Computed values

compound  symmetry  system  method  result
Ti8C2N3  C2/m  (110) surface, 5.1 Å film  PBEsol  work function 3.53 eV
(010)-oriented Fe3CoNi6 surface  P21/m  t_film = 6.0 Å  r²SCAN  magnetic moment 1.54 μB per atom